Computed values

[ωB97M-V/SMD//B3LYP-D4] the aqueous cleavage of the Al-N bond of Al(NH2)2(NH3)-NHAl(NH2)2(NH3) (a cluster model of AlN) by OH⁻, 3 further explicit waters, etchant at 1 mol/L, hydrolysis (remark: this method missed its lab check; a structure keeps a stray imaginary mode; includes the metal's uptake of water; the metal may hold too few waters; forms with a further bridge, which can be much lower, were left out): electronic energy ΔE of the prereaction complex referenced to the free reactants = -229.0 kJ mol⁻¹
[HSE06 on r²SCAN geometries] cubic Si (elemental silicon) (Fd-3m, no. 227), substitutional Ru on the Si site at the 30° Shockley partial dislocation, Burgers vector 1/6⟨112⟩, line along ⟨110⟩, glide plane (111), core structure: glide set, with its core atoms paired along the line, one defect per 15.4 Å of line (remark: the same calculation in r2SCAN missed its lab check): defect–dislocation binding energy for q = 0, positive for attraction = 0.19 eV
[ωB97M-V without VV10//ωB97X-D3(BJ)] gaseous BCl2(hfac), name: dichloro(hexafluoroacetylacetonato)borane (remark: not checked against measurements): mean static electronic polarisability = 16.9 Å³
[r²SCAN ΔSCF] amorphous 1:1:4 indium-gallium-zinc oxide, metal atom (of those within 4 Å) whose 1s level changes most at an O vacancy (charge +2) (remark: not checked against measurements; a learned potential made the glass; without the cell's charged background, about 0.2 eV higher per unit of positive charge; some sites include a lasting rearrangement of the glass): average Zn 2p binding energy shift of the 13 Zn atoms coordinated by 3 O, with respect to the Zn average in the defect-free film = 0.80 eV